DFT results

At the r2SCAN level, an In atom (bonded to 6 O; 2.72 Å from the defect) at an O vacancy holding two H (charge +2; as one H on metal and a hydroxyl; the missing O was bonded to 2 In and 1 Ga; nearest metals Ga at 1.8 Å, In at 2.3 Å, In at 2.4 Å, Ga at 3.2 Å and In at 3.4 Å) in low-density amorphous InGaZnO4 (5.24 g/cm³) (remark: such values missed their lab check, which had only other elements; a learned potential made the glass) shows a quadrupole coupling C_Q of ¹¹⁵In of -270 MHz and a field-gradient asymmetry η of 0.48.